a-Ga2O3, Ga atom (bonded to 5 O; 3.58 Å from the defect) at an O vacancy (charge +2; the missing O was bonded to 3 Ga; nearest metals Ga at 1.9 Å, Ga at 1.9 Å, Ga at 2.0 Å, Ga at 3.1 Å and Ga at 3.2 Å) by LAK on r²SCAN geometries (remark: such values missed their lab check; a learned potential made the glass) -> ⁷¹Ga quadrupolar coupling constant C_Q -17.1 MHz
amorphous In-Ga oxide (In:Ga = 1:5), Ga atom (bonded to 5 O; 3.05 Å from the defect) at an O vacancy (charge +2; the missing O was bonded to 4 Ga; nearest metals Ga at 2.2 Å, Ga at 2.3 Å, Ga at 3.1 Å, Ga at 3.1 Å and Ga at 3.1 Å) by HSE06 on r²SCAN geometries (remark: such values missed their lab check; a learned potential made the glass; includes a lasting rearrangement of the glass; the sign means little, as η is near 1) -> ⁷¹Ga quadrupolar coupling constant C_Q 22.3 MHz
amorphous In-Ga-Zn oxide (In:Ga:Zn = 1:4:1), Ga atom (bonded to 4 O at 1.79 to 1.87 Å), defect-free, quenched sample 4 by HSE06 on r²SCAN geometries (remark: such values missed their lab check; a learned potential made the glass) -> ⁷¹Ga quadrupolar coupling constant C_Q -18.7 MHz
amorphous In-Ga oxide (In:Ga = 1:2), Ga atom (bonded to 5 O; 3.91 Å from the defect) at an O vacancy (charge +2; the missing O was bonded to 3 In and 1 Ga; nearest metals In at 2.3 Å, In at 2.3 Å, Ga at 2.5 Å, In at 2.9 Å and Ga at 3.6 Å) by r²SCAN (remark: such values missed their lab check; a learned potential made the glass; includes a lasting rearrangement of the glass) -> ⁷¹Ga quadrupolar coupling constant C_Q -21.4 MHz, electric field gradient asymmetry parameter 0.19
amorphous gallium-zinc oxide (2:1 Ga:Zn), Ga atom (bonded to 4 O at 1.80 to 1.85 Å), quenched structure 3, no defects by HSE06 on r²SCAN geometries (remark: such values missed their lab check; a learned potential made the glass) -> ⁷¹Ga quadrupolar coupling constant C_Q 11.0 MHz
amorphous gallium-zinc oxide (5:1 Ga:Zn), Ga atom (bonded to 4 O at 1.82 to 1.91 Å) (the lower in coupling of 2 such), quenched structure 3, no defects by HSE06 on r²SCAN geometries (remark: such values missed their lab check; a learned potential made the glass) -> ⁷¹Ga quadrupolar coupling constant C_Q 18.2 MHz
amorphous oxide with a metal composition of In:Ga:Zn = 1:2:1, Ga atom (bonded to 4 O; 3.17 Å from the defect) at an O vacancy holding one H (charge -1; as H on metal; the missing O was bonded to 2 Ga and 1 Zn; nearest metals Ga at 1.4 Å, Ga at 2.1 Å, Zn at 2.6 Å, Ga at 2.9 Å and Ga at 3.1 Å) by r²SCAN (remark: such values missed their lab check; a learned potential made the glass; it may ionize in a larger cell; metals trap two of the electrons, and in HSE06 such forms are almost never as stable as charge +1) -> ⁷¹Ga quadrupolar coupling constant C_Q 22.1 MHz, electric field gradient asymmetry parameter 0.72
amorphous gallium-zinc oxide (1:1 Ga:Zn), Ga atom (bonded to 4 O and 1 H; to 5 O without the defect; 2.02 Å from the defect) at an O vacancy holding one H (charge +1; as H on metal; the missing O was bonded to 1 Ga and 3 Zn; nearest metals Zn at 1.9 Å, Zn at 1.9 Å, Ga at 2.0 Å, Zn at 2.4 Å and Zn at 3.7 Å) by r²SCAN (remark: such values missed their lab check; a learned potential made the glass) -> ⁷¹Ga quadrupolar coupling constant C_Q 28.6 MHz, electric field gradient asymmetry parameter 0.22
amorphous indium-gallium oxide (1:1 In:Ga), Ga atom (bonded to 5 O; 3.03 Å from the defect) at interstitial H (charge -1; as a hydroxyl; nearest metals Ga at 2.4 Å, In at 2.7 Å, In at 2.8 Å, Ga at 3.0 Å and Ga at 3.1 Å) by r²SCAN (remark: such values missed their lab check; a learned potential made the glass; it may ionize in a larger cell; metals trap two of the electrons, and in HSE06 such forms are almost never as stable as charge +1) -> ⁷¹Ga quadrupolar coupling constant C_Q 20.4 MHz, electric field gradient asymmetry parameter 0.50
amorphous oxide with a metal composition of In:Ga:Zn = 2:3:1, Ga atom (bonded to 5 O; 3.76 Å from the defect) at an O vacancy holding one H (charge -1; as H on metal; the missing O was bonded to 1 In, 2 Ga and 1 Zn; nearest metals Zn at 1.6 Å, Ga at 2.0 Å, Ga at 2.1 Å, In at 2.5 Å and Ga at 2.9 Å) by HSE06 on r²SCAN geometries (remark: such values missed their lab check; a learned potential made the glass; it may ionize in a larger cell; metals trap two of the electrons, and in HSE06 such forms are almost never as stable as charge +1) -> ⁷¹Ga quadrupolar coupling constant C_Q -24.0 MHz